We ran r2SCAN+rVV10 on a surface Ir atom (bonded to 9 Ir, and to C and Cr of the adsorbate; 1.2 Å below the adsorbate-free surface's top heavy atom) beside reacted Cr(CO)6 (split into C4CrO4 (on Ir), CO2 (with O from the slab, with no bond to the surface) and CO (on Ir)) on Ir(111), with a quarter layer of O in fcc hollows (2×2) (coverage 0.98 per nm²) (remark: other products may be lower) and found that its shortest bond length Ir-Ir is 2.70 Å, its longest bond length Ir-Ir is 2.75 Å, its bond length Ir-C (to the adsorbate) is 2.12 Å and its bond length Ir-Cr (to the adsorbate) is 2.58 Å.